First-principles data

the molybdenum tungsten sulfide Mo3WS12 (Cm) was studied in r²SCAN+rVV10, where its calculated lowest direct bandgap equals 0.799 eV.

MgHfNi4 intermetallic (F-43m) was studied in SevenNet-l3i5 (machine-learned potential), where its atomic volume equals 13.3 Å³/atom.

Ta4CoCu3Al4 (Amm2) (at 10 GPa) was studied in r²SCAN, where its atomic volume equals 13.5 Å³/atom.

BaSr3O3 (Imm2) (+1% biaxial strain in the (001) plane) was studied in PBEsol, where its atomic volume equals 27.1 Å³/atom.

NaCl-type HgO (at 8 GPa) was studied in HSE06, where its density of states N(E) averaged over approximately EF ± 0.2 eV equals 0.245 states/eV per atom and its ⟨vF⟩ equals 3.424 10⁵ m/s.

Within r²SCAN+D4, Li6UO6 (R-3m) (+1% biaxial strain in the (0001) plane) is found to have a lowest optical phonon frequency at Γ (imaginary shown as negative) of 40.61 cm^-1, an average ε∞ of 3.038, a static refractive index n(0) averaged over directions of 1.743 and a signed birefringence (nε − nω) of -0.071.

InB3P3As (Cm) (+1% biaxial strain in the (001) plane, other dimensions held) was studied in r²SCAN, where its strain energy equals 2.452 meV atom⁻¹ and its mean in-plane stress σ∥ (positive = tensile) equals 2.651 GPa.

U3O8 (Cmmm) (started as C222) was studied in HSE06, where its net magnetization equals 0.18 Bohr magnetons per atom.

BaIr intermetallic (Pnma) was studied in r²SCAN (remark: doubtful), where its enthalpy of formation equals -0.31 eV per atom.

Ba6MgHg intermetallic (I4/mmm) was studied in HSE06, where its density of states N(E) averaged over approximately EF ± 0.2 eV equals 1.090 states/eV per atom, its Voigt–Reuss–Hill shear modulus equals 7.68 GPa, its E_VRH equals 18.73 GPa, its C11 equals 21.17 GPa, its C12 equals 7.20 GPa and its C13 equals 6.94 GPa.

CrGa intermetallic (P4/nmm) was studied in PBEsol, where its Debye temperature from elastic constants equals 458.6 K.

A sheet of Nb2S3Te (+0.8% uniaxial strain along a shortest lattice vector) was studied in r²SCAN (remark: doubtful), where its work function φ equals 5.94 eV.

CoNiAg2 intermetallic (P-6m2) was studied in r²SCAN, where its spin polarisation near the Fermi level equals -60.78 %, its Voigt–Reuss–Hill shear modulus equals 47.21 GPa, its E_VRH equals 126.7 GPa, its C11 equals 236.0 GPa, its C12 equals 133.0 GPa and its C13 equals 71.34 GPa.

Sc5CoGa4 intermetallic (P4/mmm) (-3% biaxial strain in the (001) plane) was studied in PBEsol (remark: doubtful), where its strain energy equals 7.218 meV atom⁻¹.

Within PBEsol, the zinc bismuth oxide ZnBi2O6 (C2) is found to have an atomic volume of 12.8 Å³/atom.

V2MoS4Se2 (P3m1) was studied in HSE06, where its density of states N(E) averaged over approximately EF ± 0.2 eV equals 0.055 states/eV per atom, its spin polarisation near the Fermi level equals 11.80 % and its maximum local spin moment equals 1.176 Bohr magnetons.

the molybdenum indium oxide Mo3InO9 (P6mm) was studied in PBEsol, where its enthalpy of formation equals -1.90 eV per atom.

Ti2CrGa2 intermetallic (P4/mbm) was studied in r²SCAN, where its atomic volume equals 15.9 Å³/atom.

A nanosheet of niobium tungsten telluride NbWTe4 (+1% uniaxial strain in its plane, at right angles to a shortest lattice vector) was studied in PBEsol, where its work function φ equals 5.00 eV.

Within r²SCAN, K4CuAgSbBi (Cm) (+1.5% uniaxial strain along [001], other dimensions held) is found to have an avg. NN distance rNN of 3.072 Å, a minimum first-shell distance around Ag of 2.694 Å and a distance from silver to the furthest atom in its first coordination sphere of 3.369 Å.

NaLuSe2 (R-3m) (on the lattice of NaGdSe2) was studied in LDA (VWN), where its calculated lowest direct bandgap equals 2.572 eV.

NbMnIn (P63/mmc) was studied in r²SCAN, where its K0 equals 111 GPa.

CoPtCuAl5 intermetallic (P4mm) was studied in PET-OMat-S (machine-learned potential), where its Voigt–Reuss–Hill shear modulus equals 31.98 GPa, its E_VRH equals 88.06 GPa, its C11 equals 141.9 GPa, its C12 equals 106.2 GPa, its C13 equals 102.7 GPa and its C33 equals 168.3 GPa.

Within PBEsol, Pt2AgCu4 intermetallic (R3m) is found to have an atomic volume of 13.4 Å³/atom.

AgCr4MnSe8 (F-43m) was studied in PBEsol, where its net magnetization equals 1.14 Bohr magnetons per atom.

Within PBEsol, LaNbS4 (I41/a) (remark: doubtful: the cell is unstable against strain in DFT) is found to have a C11 of 91.54 GPa, a C12 of 55.38 GPa, a C13 of 45.85 GPa, a C33 of 77.60 GPa and a C44 of 10.69 GPa.

Ba2PtNiO6 (Fm-3m) was studied in PBEsol+SOC, where its density of states N(E) averaged over approximately EF ± 0.2 eV equals 0.739 states/eV per atom, its maximum local spin moment equals 1.596 Bohr magnetons and its highest atom-resolved orbital moment mL in absolute value equals 0.149 Bohr magnetons.

CdAl2GeO6 (P-3m1) was studied in HSE06+D3(BJ), where its calculated VBM–CBM gap equals 0.41 eV.

Within OFR2, Ti3C2N (Immm) is found to have a density of states N(E) averaged over approximately EF ± 0.2 eV of 0.260 states/eV per atom.

Within PBEsol, Ca3Fe2O4Cl2 (I4/mmm) is found to have a net magnetization of 0.56 Bohr magnetons per atom.

Within r²SCAN, Mn4C2PSe (P-6m2) is found to have an atomic volume of 11.6 Å³/atom.

Within PBEsol, Sr3CaO (Pm-3m) (remark: without LO-TO splitting) is found to have an ω_max(Γ) of 181 cm^-1.